Simulation summary

GW (G0W0@PBE) predicts that rhombohedral BaTiO₃ ((0001) in-plane biaxial strain of +1.5%) has a theoretical energy gap of 4.41 eV. In experiments on unstrained BaTiO3 (perovskite, P4mm), the band gap is 3.3 eV (approximate).
B3LYP predicts that In₃PSb₂ [I4̄m2] ((001) in-plane biaxial strain of +1%) has a theoretical energy gap of 0.28 eV.
PBE0@PBE gives InGaAlP₃ [Cm] a theoretical energy gap of 2.85 eV.
HSEsol predicts that Na₂H₂OSe [Pm] (under 12 GPa pressure) has a theoretical energy gap of 3.32 eV.